Relaxed structures from a DFT study of the reaction Si2H6* → 2 SiH3* on Si-terminated tetragonal MoSi2(112) precovered with 6.5 Br per nm²

They can include metastable forms and reference structures, such as a clean host or a free molecule. Learned potentials proposed many of the starting structures, and made any amorphous part.

A slab (Br8Mo24Si60), relaxed in rev-vdW-DF2 with the first 48 atoms held:
92
Lattice="12.8556 0 0 -3.222 9.6417 0 0 0 27.5" pbc="T T F"
Si 3.178 3.18 6
Si 9.606 3.18 6
Si -0.039 6.394 6
Si 6.389 6.394 6
Si 3.172 9.608 6
Si 9.6 9.608 6
Si 5.609 2.397 6.673
Si 12.036 2.397 6.673
Si 2.392 5.611 6.673
Si 8.82 5.611 6.673
Si -0.825 8.825 6.673
Si 5.603 8.825 6.673
Mo 1.581 1.583 7.321
Mo 8.009 1.583 7.321
Mo 4.793 4.797 7.321
Mo 11.22 4.797 7.321
Mo 1.576 8.011 7.321
Mo 8.004 8.011 7.321
Si 3.982 0.769 7.968
Si 10.41 0.769 7.968
Si 0.765 3.983 7.968
Si 7.193 3.983 7.968
Si 3.977 7.197 7.968
Si 10.404 7.197 7.968
Si 3.196 3.199 8.641
Si 9.624 3.199 8.641
Si -0.02 6.413 8.641
Si 6.407 6.413 8.641
Si 3.191 9.627 8.641
Si 9.619 9.627 8.641
Mo 5.597 2.385 9.289
Mo 12.024 2.385 9.289
Mo 2.38 5.599 9.289
Mo 8.808 5.599 9.289
Mo -0.836 8.813 9.289
Mo 5.591 8.813 9.289
Si 1.57 1.571 9.937
Si 7.997 1.571 9.937
Si 4.781 4.785 9.937
Si 11.209 4.785 9.937
Si 1.564 7.999 9.937
Si 7.992 7.999 9.937
Si 4 0.787 10.609
Si 10.428 0.787 10.609
Si 0.784 4.001 10.609
Si 7.212 4.001 10.609
Si 3.995 7.215 10.609
Si 10.423 7.215 10.609
Mo 9.608 3.199 11.239
Mo 3.184 3.202 11.266
Mo -0.024 6.388 11.271
Mo 6.408 6.386 11.269
Mo 3.2 9.63 11.254
Mo 9.617 9.619 11.279
Si 11.986 2.418 11.844
Si 5.617 2.397 11.867
Si 2.407 5.611 11.856
Si 8.755 5.657 11.872
Si -0.827 8.822 11.87
Si 5.624 8.821 11.864
Si 8.033 1.61 12.597
Si -1.472 4.747 12.6
Si 1.616 1.569 12.726
Si 4.814 4.777 12.695
Si 1.606 8.008 12.734
Si 8.011 7.995 12.792
Mo 4.02 0.78 13.108
Mo 4.004 7.222 13.093
Mo 10.42 0.798 13.158
Mo 0.847 4.019 13.249
Mo -2.372 7.244 13.212
Mo 7.222 3.932 13.267
Si 3.273 3.127 13.848
Si 0.066 6.388 13.833
Si 6.298 6.591 13.848
Si 9.666 9.497 13.848
Si 3.214 9.553 13.83
Si 9.526 4.883 13.99
Si -0.544 2.071 14.244
Si 5.719 2.187 14.487
Si 9.299 2.615 14.514
Si 2.764 5.502 14.458
Si -0.445 8.711 14.47
Si 5.61 8.901 14.511
Br 6.65 5.152 15.657
Br 9.945 6.395 15.776
Br 0.156 3.366 15.998
Br 5.483 2.073 16.744
Br 2.71 5.654 16.722
Br -0.532 8.812 16.735
Br 9.2 2.622 16.785
Br 5.627 8.614 16.764
